Ba2CuPdSn6 intermetallic in Amm2 by PET-MAD-S 1.6 (machine-learned potential) -> polycrystalline shear wave velocity 1.813 km s⁻¹, Debye temperature from elastic wave velocities 201.1 K
Ta4GeP3 in C2 by DFT (PBEsol) -> polycrystalline shear wave velocity 3.105 km s⁻¹, Debye temperature from elastic wave velocities 409.2 K
MgSeO in P213 by PET-OMAD-S (machine-learned potential) -> polycrystalline shear wave velocity 2.827 km s⁻¹, Debye temperature from elastic wave velocities 383.9 K
ZnCdHg2S4 in I-4 by PET-MAD-S 1.6 (machine-learned potential) -> polycrystalline shear wave velocity 1.682 km s⁻¹, Debye temperature from elastic wave velocities 195.4 K
lanthanum ruthenium platinum silicide (La2RuPtSi6) in Amm2 by PET-OMat-S (machine-learned potential) -> polycrystalline shear wave velocity 2.920 km s⁻¹, Debye temperature from elastic wave velocities 367.2 K
Rb3Al2GaBi3H3 in R3 by MACE-MPA-0 (machine-learned potential) -> polycrystalline shear wave velocity 1.405 km s⁻¹, Debye temperature from elastic wave velocities 152.7 K
ordered Hg0.75Zn0.25Se0.25S0.25Te0.5 in Amm2 by PET-MAD-S 1.6+D3(BJ) (machine-learned potential) -> polycrystalline shear wave velocity 1.474 km s⁻¹, Debye temperature from elastic wave velocities 160.3 K
HfSnSi2O8 in Cmmm by DFT (PBEsol) -> polycrystalline shear wave velocity 4.464 km s⁻¹, Debye temperature from elastic wave velocities 686.2 K
ordered HgAs1.5P0.5 in Pc by HSE06 hybrid DFT -> polycrystalline shear wave velocity 1.986 km s⁻¹, Debye temperature from elastic wave velocities 221.3 K
LaSi3Ge2 in Imm2 by PET-OMAD-S (machine-learned potential) -> polycrystalline shear wave velocity 3.009 km s⁻¹, Debye temperature from elastic wave velocities 374.4 K
In3ZnAsS4 in P1 by HSE06 hybrid DFT -> polycrystalline shear wave velocity 2.136 km s⁻¹, Debye temperature from elastic wave velocities 237.9 K
Au3AgNi2 intermetallic in P4/mmm by DFT (PBEsol) -> polycrystalline shear wave velocity 1.493 km s⁻¹, Debye temperature from elastic wave velocities 205.7 K
Al3P2As in I-4m2 by HSE06 hybrid DFT -> polycrystalline shear wave velocity 4.160 km s⁻¹, Debye temperature from elastic wave velocities 497.2 K
NbWMo3 intermetallic in Cmcm by PET-OMat-S (machine-learned potential) -> polycrystalline shear wave velocity 3.044 km s⁻¹, Debye temperature from elastic wave velocities 399.8 K
GaAlBP3 in P3m1 by DFT-LDA -> polycrystalline shear wave velocity 4.330 km s⁻¹, Debye temperature from elastic wave velocities 555.8 K
ordered Ba1.5Ca0.5IrAgN in Fmmm by MACE-MPA-0 (machine-learned potential) -> polycrystalline shear wave velocity 1.772 km s⁻¹, Debye temperature from elastic wave velocities 200.8 K